{"compound": "YScSe", "space_group": "P4/nmm", "system": "+0.8% biaxial strain in the (001) plane", "method": "MACE-MPA-0 (machine-learned potential)", "energy relative to the unstrained cell [meV/atom]": 1.359, "mean in-plane stress, positive in tension [GPa]": 1.224}
{"compound": "Ba4ZnCd", "space_group": "P4/nmm, tetragonal", "method": "r2SCAN", "computed band gap [eV]": 0.00}
{"compound": "Li3In", "space_group": "I4/mmm, tetragonal", "method": "LDA+SOC", "density of states within about 0.2 eV of the Fermi level [states/eV per atom]": 0.406, "mean Fermi velocity [10⁵ m/s]": 8.169}
{"compound": "Nb2Ir3", "space_group": "I4/mmm, tetragonal", "method": "r2SCAN", "volume [Å³ per atom]": 16.1}
{"compound": "ScAgSe2", "space_group": "P212121, orthorhombic", "method": "HSE06", "energy of formation [eV per atom]": -1.28}
{"compound": "Sc4ZrAu", "space_group": "P4/mmm", "method": "PET-OMat-S (machine-learned potential)", "volume [Å³ per atom]": 22.9}
{"compound": "ScCuTe2", "space_group": "R-3m, rhombohedral", "method": "r2SCAN", "volume [Å³ per atom]": 24.3}
{"compound": "Fe3B", "space_group": "I-42m, tetragonal", "method": "PBEsol+DMFT", "largest lasting moment of a d shell in the paramagnet [μB]": 0.968, "largest instantaneous moment of a d shell [μB]": 1.992, "mass enhancement of the quasiparticles": 2.163}
{"compound": "Nb6Cr5Ni", "space_group": "Immm", "system": "-1.2% uniaxial strain along [001]", "method": "HSE06", "computed band gap [eV]": 0.00}
{"compound": "Sr2TeI2", "space_group": "R-3m, rhombohedral", "method": "r2SCAN+rVV10", "mean electron mass [electron masses]": 0.62}
{"compound": "Mn2Co3Si", "space_group": "Cmmm, orthorhombic", "system": "+1.5% (001) biaxial strain", "method": "PBEsol", "lattice constant a [Å]": 4.006, "lattice constant b [Å]": 12.09, "lattice constant c [Å]": 5.476, "density [g/cm³]": 7.883, "mean distance to the nearest neighbour [Å]": 2.401, "shortest distance from Mn to its first shell of neighbours [Å]": 2.420}
{"compound": "SrCu2Se4", "space_group": "I41/a, tetragonal", "system": "+1.2% (001) biaxial strain", "method": "optPBE-vdW", "volume [Å³ per atom]": 25.7}
{"compound": "In4GaP4Bi", "space_group": "R3m, rhombohedral", "method": "SOGGA11", "energy of formation [eV per atom]": -0.09}
{"compound": "In2Al3AsP4", "space_group": "R3m, rhombohedral", "system": "-1.6% (0001) biaxial strain", "method": "HSE06", "strain normal to the (0001) plane [%]": 0.876}
{"compound": "C2H7N3Se2", "space_group": "P-1, triclinic", "method": "r2SCAN+D3(BJ)", "volume [Å³ per atom]": 10.4}
{"compound": "HfPt2Se6", "space_group": "C2/m, monoclinic", "method": "LDA", "remark": "doubtful: the gap is so narrow that the bands may be inverted", "mean electron mass [electron masses]": 0.55}